compound, space group, theory, remark, result, expt.
Ge2SbTe3Cl, "R3m, rhombohedral", "r2SCAN+rVV10 with independent particles and HSE06's gap, where absorption reaches 1 per μm", "by direct transitions alone, 0.05 eV above the indirect gap", photon energy at which absorption reaches 1 per μm 1.04 eV, -
thallium aluminum oxide TlAlO2, "Fd-3m, cubic", r2SCAN, -, density 6.84 g/cm³; cohesive energy 5.11 eV/atom, -
sodium copper sulfide NaCuS, "P63/mmc, hexagonal", r2SCAN+rVV10, -, density 3.79 g/cm³; energy above competing phases 16 meV/atom; cohesive energy 3.57 eV/atom, -
ordered TiSb0.5P0.5, "P63/mmc, hexagonal", "phonons alone in r2SCAN, at 300 K", -, mean free path of electrons at 300 K in r2SCAN 11.9 nm, -
platinum cadmium germanide PtCdGe, "F-43m, cubic", r2SCAN with spin-orbit coupling, -, mean spin splitting at the Fermi level in r2SCAN 232 meV, -
rubidium chloride RbCl3, "I4/mcm, tetragonal", r2SCAN+rVV10, -, net magnetic moment 0.00 μB/atom, -
SnBrF, "Pnma, orthorhombic", a fit to the RPA's screening (on r2SCAN's bands), -, inverse range of the screening 1.20 Å⁻¹, -
kesterite Ag2ZnGeS4, -, PBE0, -, band gap by PBE0 2.82 eV, "Ag2ZnGeS4 (tetragonal, I-42m): band gap 2.5 eV"
rubidium bismuth zinc telluride RbBiZnTe3, "Cmcm, orthorhombic", r2SCAN+rVV10, -, net magnetic moment 0.00 μB/atom, -
gallium chloride GaCl, "Fm-3m, cubic", vdW-DF3-opt2, -, density 3.22 g/cm³, -
BaAl2Te4, P4/nbm, "r2SCAN+rVV10, with polar phonons by Feynman's polaron", -, mass of the electrons' large polaron 0.363 mₑ, -
hexagonal ZnTe, "P63mc, hexagonal", r2SCAN, -, density 5.61 g/cm³; energy above competing phases 6 meV/atom; cohesive energy 2.43 eV/atom, "ZnTe (F-43m): density 5.51 g/cm³ (300 K); ZnTe (ZnS type, F-43m): cohesive energy 109 kcal/mol (atomization enthalpy at 298 K, thermochemical cycle)"
ordered KGe0.5Si0.5Se2, "I-42m, tetragonal", r2SCAN+rVV10, -, volume 26.8 Å³/atom, -
YAl2Ge2, P-3m1, PBE, -, net magnetic moment 0.00 μB/atom, -
Zn2SeCl2, "C2, monoclinic", "r2SCAN+rVV10, averaged at 300 K", -, mean hole mass 0.88 mₑ, -
LiMnSb, R-3m, HSE06, -, calculated band gap 0.96 eV, -